When NiAs-type NiSb is calculated with GGA-PBEsol, the elastic constant C13 is 90.01 GPa, the elastic constant C33 is 199.6 GPa, the elastic constant C44 is 70.19 GPa, the Poisson's ratio (Hill average) is 0.309, the longitudinal speed of sound in a polycrystal is 4.792 km/s and the transverse speed of sound in a polycrystal is 2.519 km/s.
When CaPb2Bi2 (P-3m1, trigonal) is calculated with GGA-PBEsol, the lowest optical phonon at the zone centre (negative if imaginary) is 25.66 cm⁻¹.
When γ-TiCu (P4/nmm) (+2% biaxial strain in the (001) plane) is calculated with PET-OMat-S (machine-learned potential), the energy relative to the unstrained cell is 6.089 meV/atom and the mean in-plane stress, positive in tension is 3.468 GPa.
We ran GGA-PBEsol on CuWMoAl (F-43m) and found that its phonon-limited resistivity at 300 K is 16.9 μΩ cm.